Ge(100)-(2×1), with one SH and one H on each dimer, and every SH on the same side of the row, In atom (in C2H6In; bonded to 2 C, and to 2 S of the surface) of the adsorbed product of the step S-H* + InMe3 → S-InMe2* + CH4, coverage 0.78 per nm² | r²SCAN+rVV10 (remark: the product may have lower forms) | shortest In–C bond: 2.15 Å | longest In–C bond length: 2.16 Å | min. In-S bond length (to surface): 2.51 Å | longest adsorbate–surface In–S bond: 2.78 Å | vertical offset Δz from the highest non-H atom of the pre-adsorption surface: 1.3 Å
amorphous Al2O3 with 7.2 OH per nm², In atom (in C2H6In; bonded to 2 C, and to 2 O of the surface) of the adsorbed product of the step O-H* + InMe3 → O-InMe2* + CH4, coverage 0.90 per nm² | r²SCAN+rVV10 (remark: one small patch, and a learned potential made the glass; the surface is metastable, as it has a lower form; the product may have lower forms) | shortest In–C bond: 2.14 Å | longest In–C bond length: 2.15 Å | min. In-O bond length (to surface): 2.18 Å | longest adsorbate–surface In–O bond: 2.23 Å | vertical offset Δz from the highest non-H atom of the pre-adsorption surface: -0.1 Å